ordered Ga$_{0.5}$Al$_{0.5}$P [R3m, No. 160] by MS2 => atomic volume 20.6 Å3/atom
Cd2 S1 Se1 Sn2 Te2 [Pm, No. 6] by vdW-DF2 => atomic volume 32.7 Å3/atom